First-principles data

compound; symmetry; theory; result
C₇H₇NO₆Zn; C2/c; r²SCAN+rVV10; "elastic constant (C44) 10.6 GPa; elastic constant (C55) 6.5 GPa; elastic constant (C66) 32.8 GPa; elastic constant (C15) -2.0 GPa; elastic constant (C25) 0.1 GPa; elastic constant (C35) 1.0 GPa"
C₁₆H₆AuCuF₁₀N₂; P1; r²SCAN+rVV10; "elastic constant (C24) 10.3 GPa; elastic constant (C25) -4.2 GPa; elastic constant (C26) -0.9 GPa; elastic constant (C34) 3.3 GPa; elastic constant (C35) -3.7 GPa; elastic constant (C36) 0.6 GPa"
TiNbAs₂; P3̄m1; r²SCAN; "elastic constant (C11) 185 GPa; elastic constant (C12) 82.7 GPa; elastic constant (C13) 123 GPa; elastic constant (C33) 221 GPa; elastic constant (C44) 144 GPa; elastic constant (C14) 6.8 GPa"
AgCrHfS₄; Cm; r²SCAN; "elastic constant (C44) 40.8 GPa; elastic constant (C55) 30.2 GPa; elastic constant (C66) 10.1 GPa; elastic constant (C15) 5.6 GPa; elastic constant (C25) 2.8 GPa; elastic constant (C35) -17.9 GPa"
Li8Mn2Pa2O11; P1; r²SCAN+U; "elastic constant (C45) 11.9 GPa; elastic constant (C46) -5.9 GPa; elastic constant (C56) -5.1 GPa"
MgAg₄Zn₂Ga₂; C2/m; r²SCAN; "elastic constant (C11) 98.8 GPa; elastic constant (C12) 85.0 GPa; elastic constant (C13) 74.4 GPa; elastic constant (C22) 109 GPa; elastic constant (C23) 62.6 GPa; elastic constant (C33) 105 GPa"
Cu3TeS; P21/m; r²SCAN+rVV10; elastic constant (C46) 1.0 GPa
Cd₃BeO₄; Pmn2₁; r²SCAN; "elastic constant (C44) 30.0 GPa; elastic constant (C55) 32.5 GPa; elastic constant (C66) 23.4 GPa"